Calculated properties

tetragonal EuCuOSe(100) slab in P4/nmm, tetragonal, 3.9 Å film / PBEsol+SOC / net magnetization 1.57 μ_B/atom